Calculated properties

## dried a-SiO2 slab with a free OH coverage of 1.4 nm⁻² and strained Si exposed at the surface, C atom (bonded to 3 H and Al; C-Al 1.95 Å) of intact adsorbed AlMe2(OiPr), surface coverage 0.69 nm⁻²
r2SCAN on r2SCAN+rVV10 geometries results
remark: one small patch, and a learned potential made the glass; the surface is metastable, as it has a lower form; at best metastable, as a reacted form is lower
Bader charge of C (ground state): -0.61 e
Bader charge of C (with the core hole, counting its charge): -1.34 e
adsorbate's gain of Bader electrons with the core hole (which overstates the charge transfer): 0.07

## bare Ru(0001), C atom (bonded to 3 H and C) of intact adsorbed EtCOOH, coverage 0.99 per nm²
r2SCAN on r2SCAN+rVV10 geometries results
Bader charge of C (ground state): -0.01 e